Computed values

compound  symmetry  method  shear modulus (Hill average) [GPa]  Young's modulus (Hill average) [GPa]  elastic constant C11 [GPa]  elastic constant C12 [GPa]  elastic constant C13 [GPa]  elastic constant C33 [GPa]
SrMg4Ge3  P4/mmm  MACE-MPA-0 (machine-learned potential)  28.59  71.22  92.00  16.91  30.01  81.83